First-principles data

ordered AlTe0.5Se0.5, Sb_Se defect in a sheet, site fraction 1/9 | PBE0@PBE | theoretical energy gap between occupied and unoccupied states 1.488 eV | net spin magnetisation per cell 1 Bohr magnetons | maximum local spin moment 0.198 Bohr magnetons
Ti2GeSi3 in C2, Hf substituting for Ti (next to 3 Ge and 7 Si), 1 in 12 | DFT (PBE) | substitution energy E_sub 0.3 eV
TlBiCl4(010) slab in Cmmm, thickness t = 20.2 Å | DFT (PBEsol) | ionisation energy 6.5 eV
CuPt-type In0.5Al0.5P | DFT (PBE) | formation energy from the elements -0.4 eV/atom
awaruite (FeNi3), (111) slab, thickness t = 8.1 Å | DFT (PBEsol) | nearest-neighbor distance averaged over all atoms 2.414 Å | film thickness (nucleus to nucleus) 5.972 Å | shortest interatomic distance 2.391 Å
fcc Al(111) slab, thickness t = 21.0 Å | r2SCAN meta-GGA | N(E) within ~0.2 eV of EF 0.344 states/eV per atom
ordered Sn0.5Ge0.5SSe in C2/m, ultrathin sheet, 1 ML | DFT-LDA | theoretical lowest direct band-gap energy E_dir 0.377 eV
ZrPtGe2 in Pmma | MACE-MPA-0 (machine-learned potential) | bulk elastic modulus 124 GPa
α-Ti2O3 | DFT (PBEsol) (remark: doubtful) | N(E) within ~0.4 eV of EF 0.471 states/eV per atom
4H-NbSe2, ultrathin sheet, 1 ML | r2SCAN meta-GGA | N(E) within ~0.2 eV of EF 0.865 states/eV per atom
Co2B, (101) slab, thickness of about 8 Å, with substitution of the outermost B by C | DFT (PBEsol) | work function 4.6 eV
CoPd2Ni3 in Amm2 | MACE-MPA-0 (machine-learned potential) | formation energy from the elements 0.0 eV/atom